BaMn2Sn2 in I4/mmm, +2.25% shear strain between [100] and [001] by MACE-MPA-0 (machine-learned potential) => energy difference ΔE with respect to the unstrained lattice 0.678 meV/atom, shear stress 0.346 GPa
CaBi$_2$SnO$_6$ in R3, ε_[11$\bar{2}$0] = +0.5%, uniaxial by DFT (r2SCAN) => energy difference ΔE with respect to the unstrained lattice 0.052 meV/atom, uniaxial stress (tension positive) 0.171 GPa
Ca$_4$AsP$_{11}$ in P1, under biaxial strain of +2% in the (100) plane by DFT (PBEsol) => energy difference ΔE with respect to the unstrained lattice 3.512 meV/atom, average of the two in-plane principal stresses (tension taken as positive) 1.276 GPa
WC-type ZrTe, ε_[11$\bar{2}$0] = -0.75%, uniaxial by CHGNet 0.3.0 (machine-learned potential) (remark: doubtful: it relaxed to a cell whose proportions differ from the given one's by over 8%) => energy difference ΔE with respect to the unstrained lattice 0.325 meV/atom, uniaxial stress (tension positive) -0.540 GPa
TiCu$_3$ in Pmmn, uniaxially strained by -3% along [010], zero transverse strain by PET-OMAD-S (machine-learned potential) => energy difference ΔE with respect to the unstrained lattice 7.464 meV/atom, uniaxial stress (tension positive) -6.514 GPa
Mg2SeTe in I-42d, -0.75% biaxial strain in the (100) plane by DFT (PBEsol) => energy difference ΔE with respect to the unstrained lattice 0.405 meV/atom, average of the two in-plane principal stresses (tension taken as positive) -0.284 GPa
Y$_2$GeO$_5$ in Cmc2$_1$, under biaxial strain of +1% in the (001) plane by SevenNet-l3i5 (machine-learned potential) => energy difference ΔE with respect to the unstrained lattice 1.815 meV/atom, average of the two in-plane principal stresses (tension taken as positive) 2.039 GPa
InAl$_6$N$_7$ in R3m, ε_[0001] = -0.5%, uniaxial by DFT (PBEsol) => energy difference ΔE with respect to the unstrained lattice 0.335 meV/atom, uniaxial stress (tension positive) -1.925 GPa
Mo$_2$Ag$_2$Cu in I4mm, uniaxially strained by +2.4% along [001], zero transverse strain by MACE-MPA-0 (machine-learned potential) => energy difference ΔE with respect to the unstrained lattice 4.860 meV/atom, uniaxial stress (tension positive) 4.034 GPa
Mg2SiO4 in P-3m1, +2.4% uniaxial strain along [1-100], other dimensions held by SevenNet-l3i5 (machine-learned potential) => energy difference ΔE with respect to the unstrained lattice 2.950 meV/atom, uniaxial stress (tension positive) 3.497 GPa
HfTi2S6 in P-31m, -1.5% biaxial strain in the (0001) plane, other dimensions held by vdW-DF-cx => energy difference ΔE with respect to the unstrained lattice 5.291 meV/atom, average of the two in-plane principal stresses (tension taken as positive) -2.850 GPa
D019 Mn$_3$Ge, under biaxial strain of +2.4% in the (11$\bar{2}$0) plane by PET-OMat-S (machine-learned potential) => energy difference ΔE with respect to the unstrained lattice 2.938 meV/atom, average of the two in-plane principal stresses (tension taken as positive) 2.104 GPa
Mn$_6$InGaC$_2$ in Fm$\bar{3}$m, ε_[001] = -2%, uniaxial by PET-OMat-S (machine-learned potential) => energy difference ΔE with respect to the unstrained lattice 3.223 meV/atom, uniaxial stress (tension positive) -4.764 GPa
Rb$_2$KTeH in P4/mmm, ε_[100] = +3%, uniaxial by WC => energy difference ΔE with respect to the unstrained lattice 2.640 meV/atom, uniaxial stress (tension positive) 0.892 GPa
SnSi$_7$ in P$\bar{4}$m2, under biaxial strain of +0.5% in the (001) plane by TPSS => energy difference ΔE with respect to the unstrained lattice 0.470 meV/atom, average of the two in-plane principal stresses (tension taken as positive) 0.742 GPa
HfSi$_5$C$_6$ in R3, under biaxial strain of +1.5% in the (0001) plane by DFT (PBEsol) => energy difference ΔE with respect to the unstrained lattice 7.433 meV/atom, average of the two in-plane principal stresses (tension taken as positive) 7.043 GPa
SiTe$_2$ in I$\bar{4}$2d, ε_[001] = +0.8%, uniaxial by DFT (LDA) (remark: doubtful: it relaxed to a cell whose proportions differ from the given one's by over 8%) => energy difference ΔE with respect to the unstrained lattice 0.048 meV/atom, uniaxial stress (tension positive) 0.020 GPa
SrCaI$_4$ in P2/m, under biaxial strain of +1% in the (100) plane by rVV10 => energy difference ΔE with respect to the unstrained lattice 0.770 meV/atom, average of the two in-plane principal stresses (tension taken as positive) 0.287 GPa
Sc$_3$Zn$_2$Ga in P$\bar{3}$m1, under biaxial strain of -0.8% in the (0001) plane by PET-OMat-S (machine-learned potential) => energy difference ΔE with respect to the unstrained lattice 1.464 meV/atom, average of the two in-plane principal stresses (tension taken as positive) -1.579 GPa
TaP in I4$_1$md, ε_[110] = -0.8%, uniaxial by DFT (PBEsol) => energy difference ΔE with respect to the unstrained lattice 1.358 meV/atom, uniaxial stress (tension positive) -3.432 GPa
Cs$_3$NaMoWO$_8$ in P3m1, +1% biaxial strain parallel to (0001), zero out-of-plane strain by DFT (PBEsol) => energy difference ΔE with respect to the unstrained lattice 0.776 meV/atom, average of the two in-plane principal stresses (tension taken as positive) 0.606 GPa
Al$_4$P$_3$As in Amm2, under biaxial strain of -4.5% in the (010) plane by DFT (PBEsol) => energy difference ΔE with respect to the unstrained lattice 45.07 meV/atom, average of the two in-plane principal stresses (tension taken as positive) -7.621 GPa
BeO in F-43m, -1% biaxial strain in the (110) plane by DFT (PBEsol) => energy difference ΔE with respect to the unstrained lattice 2.610 meV/atom, average of the two in-plane principal stresses (tension taken as positive) -5.379 GPa
InSbSeTe$_2$ in C2/m, ε_[010] = +1%, uniaxial by r2SCAN+D3(BJ) => energy difference ΔE with respect to the unstrained lattice 0.529 meV/atom, uniaxial stress (tension positive) 0.556 GPa